Substitutional C on the O site adjacent to substitutional C on the O site in monoclinic zirconia (space group P21/c) (charge +1, at a 3-fold site of O, C1 symmetry) was studied in RPBE at r2SCAN's lattice, where its length of the defect's C-C bond equals 1.304 Å.